First-principles data

Crystal; Space group; Theory; Calculated energy band gap [eV]
MgTi3Ir2NiIn2; Amm2; HSE12s; 0.00